formula; symmetry; system; method; remark; result
Hf2PtGe2; C2/m; -; BEEF-vdW; doubtful: it includes the strain energy of another functional's geometry; formation enthalpy -0.7 eV per atom
Rb2Cd2SSe2(110); C2/m; 8.1 Å slab; HISS; -; calculated energy band gap 3.1 eV
Fe2CuGa3; P4/mmm; -; BEEF-vdW; -; "near-Fermi-level density of states (DOS, window half-width ≈ 0.4 eV) 0.863 states/eV per atom; degree of spin polarisation around EF -33.81 %; maximum site-projected spin moment 0.416 Bohr magnetons"
TaNbCu3Al3; P4mm; point defect Li_{Cu} (next to 2 Al, 6 Cu, 2 Nb and 2 Ta), site fraction 1/12; HSE06 hybrid DFT; -; substitutional energy 0.6 eV
Sr2TaNbO6; P4/mmm; -; GGA-PBEsol; -; near-Fermi-level density of states (DOS, window half-width ≈ 0.4 eV) 0.227 states/eV per atom
Ba8SrPt4; P-1; neutral C interstitial, 26-atom cell, from the pure elements; AM05; doubtful: it includes the strain energy of another functional's geometry; energy of formation 2.1 eV
In5GaP4Sb2; Cm; -; MACE-MPA-0 (machine-learned potential); -; "Voigt–Reuss–Hill shear modulus 23.67 GPa; Young's modulus (Voigt–Reuss–Hill average) 62.14 GPa; max. Γ phonon freq. (computed cell) 316.7 cm^-1; energy relative to the composition-weighted average of Ga3P2Sb and In3P2Sb in their Cm forms 3.506 meV per atom; νH 0.313; calculated Vickers hardness (empirical relation) 3.574 GPa"
Ta2W2Mo; R-3m; (0001) surface, 13.7 Å film; HSE06 hybrid DFT; -; near-Fermi-level density of states (DOS, window half-width ≈ 0.2 eV) 0.691 states/eV per atom